Simulation summary

At the r2SCAN+rVV10 level, a film of TiO2(101) [I41/amd] on BaSb2O6(10-11) shows a work of separation per unit area of 1.72 J/m2, a shortest distance across the interface of 1.93 Å and an interfacial dipole of 0.802 eV. According to r2SCAN+rVV10 with HSE06 band edges, the NaCl(110)/ScAl3N4(010) [wurtzite (11-20)] heterojunction has a valence band step from ScAl3N4 to NaCl of -2.45 eV and a conduction band step from ScAl3N4 to NaCl of -0.808 eV. According to r2SCAN+rVV10 with HSE06 band edges, the KBr(110)/ZnSnSb2(110) heterojunction, lattice match 2 has a valence band step from ZnSnSb2 to KBr of -3.30 eV and a conduction band step from ZnSnSb2 to KBr of 1.86 eV. According to r2SCAN+rVV10, Pt(001)/Pb-ended PbTiO3(100) has an interfacial separation of 2.21 Å.